Computed values

compound	symmetry	case	theory	result
thallium strontium neptunium selenide Tl₂SrNpSe₄	No. 10	-	r2SCAN+rVV10	convex hull distance ΔE_hull 26 meV/atom; crystal binding energy relative to isolated atoms 4.17 eV atom⁻¹; density 7.15 g/cm^3; SOC-corrected formation energy -1.332 eV atom⁻¹
lanthanum iridium antimonide LaIrSb	No. 109	121Sb Mössbauer spectrum	r2SCAN+rVV10	Sb isomer shift relative to InSb 2.16 mm/s; electric quadrupole interaction parameter eQV_zz for antimony -0.97 mm/s; EFG Vzz (Sb) 2.20 ×10²¹ V/m²; electric field gradient asymmetry η at the antimony nucleus 0.61
CuCrSe2	R3m	-	r²SCAN	magnetic moment 0.00 μB per atom
ZrFe3Ge2	P63/mmc	-	r²SCAN	d(log moment)/d(log volume) 1.10; bulk modulus −V(∂P/∂V) 130 GPa